{"compound": "BN", "space_group": "P-6m2", "system": "initial structure: WC type", "method": "LDA", "remark": "doubtful: it includes the strain energy of another functional's geometry", "formation energy per atom [eV atom⁻¹]": 0.95, "measured": "BN (hexagonal, P63/mmc): formation enthalpy -253.9 kJ/mol, or -1.316 eV/atom (298 K)"}
{"compound": "Pb4Sn2Sb2O13", "space_group": "Imm2", "method": "PBEsol", "formation energy per atom [eV atom⁻¹]": -1.47}